formula; symmetry; system; functional; remark; result
AlIr; Pm-3m; Sc-for-Al substitution; RPBE on r2SCAN geometries; not checked against measurements; solution energy (against bulk Sc and bulk Al) -0.17 eV
CoCl* → Co* + Cl* on CoSi2(110) (Co/Si termination); -; -; optB88-vdW//rev-vdW-DF2; the same calculation in rev-vdW-DF2 missed its lab check; activation barrier from the adsorbed reactant 0.00 eV
bare zinc-blende ZnS(110); -; "etch step *ZnBr + HBr(g) → *ZnBr-Br + H (on 1 S), where Br is shared with Zn (HBr splitting its H-Br bond; once the site has reacted with 1 HBr), 1.22 nm² cell"; RPBE//r2SCAN+rVV10; not checked against measurements; "adsorption energy before reaction (negative if bound) -0.29 eV; reaction energy (from the separated reactants to the product) -0.34 eV"
Y-doped polar orthorhombic HfO2 (Pca2₁) with Y on 6.25% of cation sites and charge-compensating vacancies on 1.56% of O sites; -; coherent with the (001) plane of the polar phase at -2% biaxial strain, in its own most stable orientation, one SQS supercell (Hf30Y2O63); r2SCAN+rVV10; -; "effective coordination number of Y 6.3; mean bond length of Y 2.252 Å; effective coordination number of Hf 6.7; mean bond length of Hf 2.127 Å; effective coordination number of O 3.4; mean bond length of O 2.130 Å"
Cu(111) (clean surface); -; "C atom (in CH3Cd; bonded to 3 H and Cd) of reacted CdMe2 (split into CH3Cd (on Cu) and CH3 (on Cu)), coverage = 1.14/nm2"; RPBE ΔSCF on r2SCAN+rVV10 geometries; "its lab check passed, but had no case like this; other products may be lower; the hole is probably overscreened in this small cell; a charge-transfer final state, so the main line may lie higher"; core-level C 1s binding energy (from the Fermi level, calibrated to one measured line) 283.22 eV
F_S in free-standing puckered monolayer SnS; -; -; rev-vdW-DF2; such values missed their lab check; "transition level above valence band (-1/-2) 2.08 eV; transition level below conduction band (-1/-2) -0.57 eV; transition level relative to the vacuum level (-1/-2) -2.71 eV; transition level above valence band (+1/-1) 1.26 eV; transition level below conduction band (+1/-1) 0.25 eV; transition level relative to the vacuum level (+1/-1) -3.53 eV"
monoclinic ZrO2; -; N-for-O substitution next to a Nb-for-Zr substitution, charge -1, spin 1/2, on the O site with 4 Zr at a mean 2.21 Å, about C1 symmetry, nucleus: Zr with 6 O at 2.07 to 2.31 Å and 1 N at 2.19 Å, 3.34 Å from the atom with the most spin; PBEsol on HSE06 geometries; not checked against measurements; quadrupole coupling eQVzz/h of ⁹¹Zr 30.7 MHz
alpha-quartz SiO2; P3221; Zr-for-Si substitution next to a Zr-for-Si substitution, total magnetic moment 0 μB for q = 0 and 1 μB for q = -1, metastable configuration at q = -1; DD-r2SCAN; "the same atoms are lower as another defect; the pair isn't bound at some charges"; "mass-weighted displacement ΔQ between the charge states (0/-1) 7.72 amu^½ Å; largest displacement of an atom between the charge states (0/-1) 0.65 Å"
Zn on Si's site near the interface of amorphous SiO2 on amorphous InGaZnO4; -; 5.3 Å into the amorphous SiO2 from interface 1, at a site bonded to 4 O; HSE06; "one site in one model; a metastable level; involves a charge at which the stack's own anions bond to each other; this method missed its lab check; includes rebonding"; "vertical level above valence band of amorphous InGaZnO4 (charge -1 to 0) 0.36 eV; relaxation energy after the vertical transition (charge -1 to 0) 2.19 eV; mass-weighted displacement ΔQ between the charge states (0/-1) 17.2 amu^½ Å"
wurtzite BeO with Zn on 4.17% of the cation sites; -; stress-free, one quasi-random Be46Zn2O48 cell, uniform polarization reversal through the layered hexagonal structure; r2SCAN+rVV10; -; "spontaneous polarization (half the charge switched along c) 122.3 μC/cm²; mean travel of the anions relative to the cations 1.079 Å; effective charge of an anion over its travel -1.98 e"
isolated Sb adatom at the B-type step (triangular microfacet) on Zn(0001); -; -; transition-state theory on RPBE with r2SCAN+rVV10's prefactor; "the same calculation in r2SCAN+rVV10 missed its lab check on barriers; only a scale, as the barrier is under 3 kT"; "rate per path of hopping on the terrace (100 °C) 1.6e+11 s⁻¹; rate per path of hopping on the terrace (250 °C) 3.3e+11 s⁻¹; rate per path of hopping on the terrace (400 °C) 4.9e+11 s⁻¹"
clean Ge(111)-2x2, adatom model; -; "reaction Al(CH3)3(g) → Al(CH3)2* + CH3* (dissociative adsorption; Al(CH3)2 goes to the Ge rest atom and CH3 to the Ge adatom) at an adatom and the nearest rest atom (bare Ge and bare Ge), 1.66 nm² surface cell"; r2SCAN+rVV10; -; "Al-Ge distance at the transition state (a bond that the reaction forms) 2.59 Å; C-Ge distance at the transition state (a bond that the reaction forms) 2.37 Å; Al-C distance at the transition state (a bond that the reaction breaks) 2.16 Å; lower bound on the transition state's imaginary frequency 350 cm-1"